Calculated properties

r2SCAN+D3(BJ)-ATM run on Cd3Zn2SSe4 (Cm), neutral Zn vacancy (site 1 of 2), 30-atom cell, from the pure elements finished: defect formation energy = 3.75 eV
SCAN+rVV10 run on Ag4Al3 (P1), neutral B interstitial, 28-atom cell, Al-rich (remark: doubtful: it includes the strain energy of another functional's geometry) finished: defect formation energy = 0.99 eV
PET-OMAD-S (machine-learned potential) run on hexagonal Ga3PtNb2 (P6_3/mmc, No. 194), neutral missing platinum atom (VPt), supercell size: 36 atoms, reference: pure elements finished: defect formation energy = 1.92 eV
r2SCAN run on trigonal Al3Ga2InP6 (P3m1, No. 156), neutral missing phosphorus atom (VP) (next to 3 Al and 1 Ga), supercell size: 48 atoms, reference: pure elements finished: defect formation energy = 4.37 eV
PET-OMat-S (machine-learned potential) run on rhombohedral TlRbC2O6 (R-3, No. 148), neutral missing thallium atom (VTl), supercell size: 40 atoms, reference: pure elements finished: defect formation energy = 4.88 eV
HSE06 run on alpha-caesium tetraiodocadmate (P2_1/m, No. 11), neutral missing iodine atom (VI) (4-fold site), supercell size: 28 atoms, reference: pure elements (remark: doubtful: it includes the strain energy of another functional's geometry) finished: defect formation energy = 2.70 eV
r2SCAN run on In8P3As2Sb3 (Cm), neutral Sb vacancy (site 3 of 3), 48-atom cell, from the pure elements (remark: doubtful: it includes the strain energy of another functional's geometry) finished: defect formation energy = 1.80 eV
MACE-MPA-0 (machine-learned potential) run on SrPdAg4 (F-43m), neutral Pd-on-Ag antisite, 24-atom cell, from the pure elements finished: defect formation energy = -0.33 eV
HSE06 run on monoclinic Hf2YCa3As6 (C2/m, No. 12), neutral missing calcium atom (VCa) (site 2 of 2), supercell size: 36 atoms, reference: pure elements (remark: doubtful: it includes the strain energy of another functional's geometry) finished: defect formation energy = 5.07 eV
r2SCAN run on monoclinic AlGa2NAs2 (Cm, No. 8), neutral missing aluminum atom (VAl), supercell size: 36 atoms, reference: pure elements finished: defect formation energy = 4.36 eV
r2SCAN run on triclinic Cd3Pb3S5Se (P1, No. 1), neutral missing cadmium atom (VCd) (site 2 of 3), supercell size: 24 atoms, reference: pure elements finished: defect formation energy = 2.54 eV
SG4 run on Ba6Pt2Au (P-31m), neutral Au-on-Pt antisite, 27-atom cell, from the pure elements (remark: doubtful: it includes the strain energy of another functional's geometry) finished: defect formation energy = 0.34 eV